At the HSE06 hybrid DFT level, In on C's site in C (space group Fd-3m) (charge +1, 2 unpaired electrons) (remark: rough, as its spin state depends on the k-points) shows a shortest In–C interatomic distance of 1.86 angstrom, a k_stretch(In–C) for the nearest C of 33.5 eV/Å², a distance from In to each of its 2nd to 4th closest C neighbours of 1.91 angstrom and an In–C stretching force constant for the 2nd to 4th nearest C atoms of 23.8 eV/Å². At the LAK on r2SCAN geometries level, a Ga atom (neighbours O at 1.83, 1.85, 1.86 and 1.87 Å; nearest metal Zn at 3.08 Å; 2.39 Å from the defect) at interstitial H (charge 0; as H on metal; nearest metals Zn at 1.7 Å, Ga at 2.4 Å, In at 2.7 Å, Zn at 2.8 Å and Ga at 2.9 Å) in amorphous InGaZnO4 (remark: a learned potential made the glass; the structure isn't a minimum in HSE06; the isotropic part lacks core polarization; this form is never the stable one in HSE06) shows a Fermi contact term of the ⁶⁹Ga nucleus of -46.5 MHz, a ⁶⁹Ga hyperfine tensor eigenvalue closest to zero of -45.4 MHz, a ⁶⁹Ga hyperfine principal value (intermediate in magnitude) of -45.6 MHz and a ⁶⁹Ga hyperfine principal value (largest in magnitude) of -48.6 MHz. At the DFT (PBEsol) level, the 8-formula-unit BaTiO3 perovskite supercell with 2 Hf substituted for Ti (space group Cm, single quasi-random configuration, relaxed stress-free cell) (remark: not checked against measurements) shows a frequency of the lowest optical mode at Γ in the 40-atom cell without LO-TO splitting of 88 cm⁻¹ and a highest Γ-point optical phonon frequency (40-atom cell, without LO-TO splitting) of 825 cm⁻¹. At the r2SCAN-D4//ωB97X-D3(BJ) level, the gas-phase dissociation SiCl3(OtBu) → SiCl2(OtBu) + Cl (remark: not checked against measurements) shows a bond dissociation energy D_0 of 4.66 eV. According to r2SCAN+rVV10, the reaction Ge2H6(g) + Cl* → GeH3* + GeH3Cl(g) (exchange with a surface group; the two bonds swap partners) at a surface Si atom on Cl/Si(001)-(2×1) (2.36 nm² slab cell) (remark: not checked against measurements; other bonds change too; the product isn't quite the equation's) has a barrier for the back reaction of the adsorbed products of 0.65 eV. According to r2SCAN meta-GGA, Ga2O3 (gallia) (space group C2/m) (beta gallium oxide type, a longest, b shortest, beta = 104 deg, stretched along [001] with all other strains free to relax) has a d(Ga–O) of the most stretched bond at tensile strain ε = 0% of 1.947 angstrom, a d(Ga–O) of the most stretched bond at tensile strain ε = 1% of 1.952 angstrom, a d(Ga–O) of the most stretched bond at tensile strain ε = 2.5% of 1.962 angstrom, a d(Ga–O) of the most stretched bond at tensile strain ε = 5% of 1.982 angstrom, a d(Ga–O) of the most stretched bond at tensile strain ε = 6.2% of 1.993 angstrom and a d(Ga–O) of the most stretched bond at tensile strain ε = 7.5% of 2.008 angstrom. According to ωB97M-V/SMD//B3LYP-D4 with 12 explicit outer waters, [Ni(C6H8N3O2)(H2O)3]+ in aqueous media (octahedral, triplet, ligand bound by 1 amine N, 1 carboxyl O and 1 ring N, protonated at ring N; ligand, in any protonation state: L-histidinate) has a net IAO charge on the outer-sphere waters of 0.09 e. At the harmonic transition-state theory on r2SCAN+rVV10//rev-vdW-DF2 level, the reaction SiBr2N(CH3)2* → SiBrN(CH3)2* + Br* on Si-terminated ZrSi2(021) (axes c < a < b) (remark: the same calculation in rev-vdW-DF2 missed its lab check on barriers; no saddle, as the path falls straight to the products) shows a base-10 logarithm of the forward reaction rate constant in s⁻¹ at 200 °C of 10.8, a base-10 logarithm of the forward reaction rate constant in s⁻¹ at 300 °C of 11.1, a base-10 logarithm of the forward reaction rate constant in s⁻¹ at 400 °C of 11.4 and a log10 of the reverse rate coefficient in s⁻¹ per surface site at 300 °C, for unit coverages of the reacting species of 3.1. According to r2SCAN-D4//ωB97X-D3(BJ), the process TaCl4Br(g) + e⁻ → TaCl3Br(g) + Cl⁺(g) + 2e⁻ (remark: not checked against measurements) has a thermochemical threshold at 0 K of 16.78 eV. At the a mean-field microkinetic model on rev-vdW-DF2 (worse than guessing on published processes) level, ABC-type thermal ALD of Rh on Rh(211) (A = Rh(C2H4)2Cp, B = O2, C = H2) (doses: 10 Pa for 2 s then 100 Pa for 10 s then 100 Pa for 10 s, with 5 s purges) (remark: this model missed its lab check; every site acts as a step edge in the model; the precursor already loosens a ligand as it lands; the model has no sink for the precursor's carbon, so any that stays limits growth; saturation is unsure, as dense layers rebuild the surface; self-limited growth) shows a net Rh growth per cycle at 200 °C of 2.4 atoms/nm², a net Rh growth per cycle at 300 °C of 2.3 atoms/nm² and a net Rh growth per cycle at 400 °C of 2.3 atoms/nm². At the RPBE//rev-vdW-DF2 level, the reaction CH3C(CH)C(CH2)CH3* → CH3C(C)C(CH2)CH3* + H* on Ru/Si-terminated CsCl-type RuSi(110) (remark: not checked against measurements) shows a reaction energy with each species adsorbed separately of 0.29 eV. At the HSE06 at r2SCAN's lattice level, interstitial O complexed with interstitial O in 4H-carborundum (space group P63mc) (4H polytype, charge 0, Cs symmetry, local vibrational mode: the 3rd highest of 4, mostly of atoms other than the defect's O and O) (remark: may lie within the host's longitudinal optical band) shows a ν_harm of 1005 cm⁻¹. According to DFT-LDA, wurtzite Al0.75Sc0.25N with Si on 6.25% of the cation sites and compensating vacancies on 2.08% of the cation sites ((0001) film at +2% biaxial strain, one quasi-random Al32Sc12Si3N48 cell) (remark: the same calculation in r2SCAN+rVV10 missed its lab check) has an electronic dielectric constant in the basal plane of 5.20 and an electronic contribution-only relative permittivity ε_∞,33, 3 ∥ c of 5.50. At the r2SCAN+rVV10 with PBEsol's Born charges and ε∞ level, a (111)-oriented SrTiO3/LaAlO3 perovskite superlattice (3 and 1 cation planes in turn, stress-free, space group P1, pseudocubic axes a ≤ b ≤ c, single domain at 0 K and fixed strain) (remark: this method missed its lab check; a very soft mode makes the permittivity uncertain normal to the layers; the cell is polar, so this may be a frozen ferroelectric's response; omits the quantum motion that keeps real SrTiO3 non-polar) shows a ⟨ε_s⟩ of 66.3, a total (electronic + ionic) out-of-plane dielectric constant of 70.4, a static k-value in the a direction of 62.8, a static dielectric tensor component ε_bb of 69.3 and a static dielectric constant along c of 66.8. At the rev-vdW-DF2//r2SCAN+rVV10 level, benzenethiol adsorbed on bare Cu(111) surface (lateral cell area: 0.88 nm²) (remark: this method missed its lab check on desorption) shows a molecular adsorption energy (negative if bound) of -0.87 eV. At the ωB97X-D3(BJ) level, the gas-phase ZrF4 + AlI3 ligand-exchange product complex before dissociation into ZrF3I and AlFI2 (multiplicity = 1) shows an entropy change from the isolated reactants at 298 K and 1 bar of -159.7 J/(mol K), a F–Al bond length (additional bond between the reactants) of 1.79 angstrom, a F–Al Mayer BO (additional inter-reactant bond) of 0.66 and a total Hirshfeld charge of the reactant 1 fragment of -0.06 e. At the RPA@PBEsol//r2SCAN+rVV10 level, Si0.5Ge0.5(100)-(2×1) with H-capped dimers (one H per dimer atom) and adsorbed H2S (non-dissociative adsorption, θ = 0.82 nm⁻²) (remark: not checked against measurements; one random arrangement of the alloy) shows an E_ad (negative values indicate attraction to the surface) of -0.17 eV. According to ωB97X-D3(BJ), gaseous SiF2(SMe)⁺ (singlet, cation of: difluoro(methanethiolato)silicon) has a ZPE of 1.269 eV, an ω_min (harmonic) of 73 cm⁻¹ and a highest normal-mode frequency (harmonic) of 3230 cm⁻¹. At the r2SCAN+rVV10 level, MeOH adsorbed on aminated monoclinic HfO2(001), with 3.8 bridging NH2 and 3.8 bridging OH per nm² (non-dissociative adsorption, θ = 0.95 nm⁻²) (remark: the surface is metastable, as it has a lower form) shows a shortest O_ads–Hf_surf bond distance of 2.39 angstrom, a minimum H···O distance of the O–H···O hydrogen bonds donated by the adsorbate of 1.82 angstrom, a largest-magnitude change in O-H bond length on adsorption (signed) of 0.028 angstrom, a largest-magnitude change in C-O bond length on adsorption (signed) of 0.007 angstrom and a largest-magnitude change in C-H bond length on adsorption (signed) of -0.007 angstrom. According to LAK on r2SCAN geometries, an O atom (neighbours Ga at 1.81 Å (which has 4 O), Ga at 1.83 Å (4 O), Zn at 2.04 Å (4 O); 2.28 Å from the defect) at an O vacancy (charge +2; the missing O was bonded to 1 Ga and 3 Zn; nearest metals Zn at 2.0 Å, Zn at 2.3 Å, Zn at 2.5 Å, Ga at 3.2 Å and Ga at 3.2 Å) in amorphous Ga-Zn mixed oxide with a molar Ga-to-Zn ratio of 1:1 (remark: such values missed their lab check; a learned potential made the glass; includes a lasting rearrangement of the glass) has a NQCC C_Q for ¹⁷O of 5.32 MHz and a η_Q of 0.51. According to HSE06 (relaxed in HSE06), N_O in amorphous In-Ga-Zn-O (In:Ga:Zn = 1:2:1) (on a threefold-coordinated O site with Ga neighbors at 1.88, 1.93 and 1.98 Å in the pristine host) (remark: a learned potential made the glass; not checked against measurements, and a related check on crystals missed; the RPA puts such levels lower in energy; one site in one model; includes a lasting rearrangement of the glass) has an E_c − ε(+1/-1) of 0.96 eV. At the HSE06 hybrid DFT level, interstitial Cr in CuAu-I GaAlAs2 (atomically ordered alloy) (remark: a lower state may be missing; a further charge may be stable; this method missed its lab check) shows a highest stable charge state of 1 e and a lower end of the stable charge-state range of 0.00 e. According to r2SCAN meta-GGA, YPd5Al2 (space group I4/mmm) (r2SCAN structure) has an average Fermi velocity of 7.06 ×10⁵ m/s. At the r2SCAN+rVV10 with HSE06 band edges level, Cu on the W site in 2H-tungsten(IV) selenide (space group P63/mmc) (chemical potentials referenced to the elemental phases) (remark: not checked against measurements) shows a formation energy (E_F = E_g/2) of 4.45 eV and a preferred defect charge q with the electron chemical potential at mid-gap of -1 e.